Computed values

Formula	Space group	Case	Functional	Remark	Result
pristine (0001) facet of β-phase Si3N4	-	Si atom (bonded to 4 F, and to N of the surface) of intact adsorbed SiF4, surface coverage 0.67 nm⁻²	r2SCAN+rVV10	the surface is metastable, as it has a lower form; partly dissociated, with a bond stretched by over 18%; at best metastable, as a reacted form is lower	shortest Si-F bond distance 1.56 Å; longest Si–F bond 1.87 Å; r(Si_ads–N_surf) 1.82 Å; Δz above the uppermost heavy atom of the adsorbate-free surface 1.7 Å
reaction Rh(CH2CHCHCH2)(Cp)* → Rh(cyclo[CCHCHCHCH])(CH2CHCHCH2)* + H* on Rh(111) precovered with 10.2 O per nm²	-	cell cross-section 1.57 nm^2	optB88-vdW//rev-vdW-DF2	the same calculation in rev-vdW-DF2 missed its lab check on clean surfaces' barriers; only an estimate, as no saddle converged	energy of the activated complex relative to the reactant in the gas phase -0.82 eV; difference in gas-referenced transition-state energy between the covered and clean surfaces (covered − clean) 1.41 eV
TiB2	No. 191	migration of the Cl interstitial	r2SCAN+rVV10 on rescaled r2SCAN geometries	not checked against measurements; one hop wasn't confirmed by a DFT saddle, so a barrier may be higher	activation energy for migration in the (001) plane neglecting zero-point energy 1.15 eV; E_m in the (001) plane (incl. r2SCAN ZPE) 1.12 eV
O_i in amorphous In2O3	-	site where it relaxes to a peroxide ion at charge 0, O bonded to In (2.17, 2.46, 2.46 Å) and its partner O to In (2.12, 2.22 Å), E_F at the conduction band bottom, against ½O2	DFT (r2SCAN)	a learned potential made the glass; not checked against measurements, and a related check on crystals missed; one site in one model; may include the glass's own relaxation	E_form, charge state -2 -0.48 eV
zinc-blende GaP	F-43m	Cd on Ga's site next to Cd on Ga's site, charge -1, spin 1/2, about C2v symmetry	DD-PBE0 on HSE06 geometries	-	sum of Cd atomic spin populations 0.07 electrons; sum of Ga atomic spin populations 0.06 electrons; sum of P atomic spin populations 0.87 electrons
lanthanum-doped tetragonal HfO2 (P42/nmc) with a dopant cation fraction of 12.5%, compensating oxygen vacancies at a site fraction of 3.12% and the dopants filling neighboring cation planes one by one along the polar phase's c direction	-	no external stress, supercell composition Hf28La4O62	DFT (PBEsol)	not checked against measurements; the tetragonal cell is distorted, and is tetragonal only on average; the cell is held, and may deform if free	average high-frequency dielectric constant ε_∞ 5.10
unfunctionalized TiN(100)	-	ordered monolayer of the phosphonic acid C6H6F9O3P (R-PO(OH)2 → RPO3H* + ½ H2, R = 1H,1H,2H,2H-perfluorohexyl), 2.8 × 10¹⁴ molecules/cm², 1 per cell	optB88-vdW on rev-vdW-DF2 geometries	not checked against measurements; noisy by about 0.05 eV	WF of the uncoated surface 3.19 eV
reaction H2O + SiH2(OH)(GeH3) → SiH(OH)2(GeH3) + H2 in aqueous solution	-	undissociated solutes at 1 mol L⁻¹ in pure water, no explicit solvent molecules	ωB97M-V/SMD//B3LYP-D4	checked against only a few measurements	free-energy change ΔG from reactants to products at 25 °C -80.2 kJ/mol; change in electronic energy on reaction -68.7 kJ/mol